Calculations on a complex of a Sb substitutional and a Te substitutional in Si (net spin 1 μB at charge +2 and 0 μB at charge +1) with HSE06 + one-dimensional multiphonon theory (remark: it has rearranged away from the named sites; the pair isn't bound at some charges; one vibration describes it poorly; such values missed their lab check badly, and real capture can be far faster) yield a hole-capture cross section of the +1 charge state at 300 K, direct multiphonon process of 5.6e-17 cm², a hole-capture cross section of the +1 charge state at 150 K, direct multiphonon process of 1.2e-18 cm², a hole-capture cross section of the +1 charge state at 450 K, direct multiphonon process of 2e-16 cm², a C$_p$ (300 K, direct multiphonon capture, defect charge q = +1 before capture) of 8.7e-10 cm³/s and an E$_a$ of the hole-capture cross-section σ$_p$(T) around 300 K (initial charge state q = +1) of 0.10 eV.
With HISS + one-dimensional multiphonon theory with HSE06 coupling, we obtain for Al-site Ag in alpha-Al$_2$O$_3$ (space group R-3c) (net spin 1 μB at charge +1 and 2 μB at charge 0) (remark: from an extrapolated curve; other routes probably dominate; depends on where the coupling is taken; such values missed their lab check badly, and real capture can be far faster) a hole-capture cross section of the 0 charge state at 300 K, direct multiphonon process of 4.9e-21 cm².
Calculations on a complex of Si-site vanadium and a Si vacancy in 4H-CSi (on the hexagonal site of Si and the quasi-cubic site of Si, net spin 0 μB at charge +1 and 1 μB at charge 0, in a metastable form at charge +1) with HSE06 + one-dimensional multiphonon theory (remark: the same atoms are lower as another defect; the spin is unsure; may be a broken-symmetry spin state; such values missed their lab check badly, and real capture can be far faster) yield a hole-capture cross section of the 0 charge state at 300 K, direct multiphonon process of 1.4e-15 cm², a hole-capture cross section of the 0 charge state at 150 K, direct multiphonon process of 2.1e-15 cm², a hole-capture cross section of the 0 charge state at 450 K, direct multiphonon process of 1.1e-15 cm², a C$_p$ (300 K, direct multiphonon capture, defect charge q = 0 before capture) of 1.3e-08 cm³/s and an E$_a$ of the hole-capture cross-section σ$_p$(T) around 300 K (initial charge state q = 0) of -0.02 eV.
With HISS + one-dimensional multiphonon theory with HSE06 coupling, we obtain for a complex of Hf-site Sn and H at an interstitial site in baddeleyite-type HfO$_2$ (net spin 1 μB at charge 0 and 0 μB at charge -1, in a metastable form at charge 0) (remark: one charge is never the lowest (negative U); it has rearranged away from the named sites; one vibration describes it poorly; such values missed their lab check badly, and real capture can be far faster) a direct multiphonon electron capture cross-section at 300 K, charge state 0 of 2.1e-18 cm².